{"formula": "film of Hf3Ge2(100) [P4/mbm] on Ca4As2O(001) [I4/mmm]", "xc": "r²SCAN+rVV10 with HSE06 band edges", "remark": "this method failed a lab check: a barrier's change between two metals on one substrate", "electron injection barrier [eV]": 0.35, "hole injection barrier [eV]": 1.51}